Calculated properties

Calculations on the etch step *Zr + *OH + HCl(g) → *Zr-Cl + H2O(g) (HCl turning OH into H2O) on hydroxylated monoclinic ZrO2(001), with 7.5 bridging OH per nm² (1.07 nm² cell) with RPBE//r2SCAN+rVV10 (remark: not checked against measurements; a better way to the gas may need less; no saddle was found; the barrier from the intact adsorbed state is unknown) yield an overall reaction barrier, taken as the greatest climb from any state to a later one on the energy profile including desorption of 0.27 eV.

With r2SCAN+rVV10 with HSE06 band edges, we obtain for a Ga-for-Ge substitution (GaGe) in alpha-germanium(II) selenide (Pnma, orthorhombic) (remark: a charge may not be stable; this method missed its lab check) a charge-state transition level (+/0) referenced to the VBM of 0.31 eV, a charge-state transition level (+/0) under the CBM of 1.05 eV, a charge-state transition level (0/−) referenced to the VBM of 0.45 eV and a charge-state transition level (0/−) under the CBM of 0.91 eV.

Calculations on the gas-phase reaction In(NMe2)2(OH) → In(NMe2)2 + OH with ωB97M-V//PBE0-D3(BJ) (remark: not checked against measurements) yield a DH_298 (bond dissociation enthalpy) of 362.4 kJ mol⁻¹, a free energy change ΔG for the reaction at 298 K, 1 bar of 321 kJ mol⁻¹, a free energy change ΔG for the reaction at 500 K, 1 bar of 291 kJ mol⁻¹ and a free energy change ΔG for the reaction at 700 K, 1 bar of 261 kJ mol⁻¹.

With r2SCAN + T-matrix and Boltzmann transport, we obtain for an Al interstitial defect (Al_i) in diamond (carbon) (charge -1, no free-carrier scattering) (remark: this method missed its lab check on dopants that give free carriers) a lattice thermal conductivity at room temperature for a defect concentration of 1 × 10¹⁷ cm⁻³ of 2310 W/(m K), a κ_L at room temperature with 1 × 10¹⁸ defects/cm³ of 2110 W/(m K), a lattice thermal conductivity at room temperature for a defect concentration of 1 × 10¹⁹ cm⁻³ of 1300 W/(m K) and a lattice heat conductivity for 1 × 10²⁰ defects per cubic centimetre at room temperature of 509 W/(m K).

Calculations on F⁺ fragment ion production via e⁻ + SF3 → SF2 + F⁺ + 2e⁻ in the gas phase with PBE0-D3(BJ)//ωB97X-D3(BJ) (remark: not checked against measurements) yield an E_th (thermochemical, 0 K) of 20.03 eV.

With PBE0-D3(BJ)/SMD//B3LYP-D4, we obtain for the aqueous cleavage of the Si-O bond of Si(OH)3-OAl(OH)3⁻ (a cluster model of a silicate of Al) by F⁻ (3 further explicit waters, etchant at 1 mol/L, associative path) (remark: this method missed its lab check; continuum solvation is poor at so high a charge; the metal has fewer neighbors than in many solids, so may react far more easily than its film; the metal may hold too few waters; forms with a further bridge, which can be much lower, were left out) a largest free energy barrier at 25 °C measured from the reactants or any preceding minimum of 97.7 kJ mol⁻¹ and a log10 of the Eyring rate constant per bond (s⁻¹) at 25 °C and 1 M etchant of -4.3.

Calculations on Al-doped antipolar orthorhombic Pbca Hf0.5Zr0.5O2 with 6.25% Al on the cation sites and 1.56% charge-compensating O vacancies on the O sites (clamped to the polar phase's (111) plane at -3% biaxial strain, in its own lowest orientation, one quasi-random Hf15Zr15Al2O63 cell) with PBEsol (remark: not checked against measurements) yield a calculated electronic band gap (counting any defect levels) of 3.49 eV.

Calculations on gas-phase Si2H6 activation by Pt(PF3)3 through oxidative addition to yield Pt(SiH3)2(PF3)3 with transition-state theory with Eckart tunneling on ωB97M-V//ωB97X-D3(BJ) (remark: this method missed its lab check on rates; may be far slower at low pressure) yield a log10 of the per-collision reaction probability at 100 °C in the high-pressure limit of -7.3, a log10 of the per-collision reaction probability at 200 °C in the high-pressure limit of -6.9, a log10 of the per-collision reaction probability at 300 °C in the high-pressure limit of -6.6 and a log10 of the per-collision reaction probability at 400 °C in the high-pressure limit of -6.4.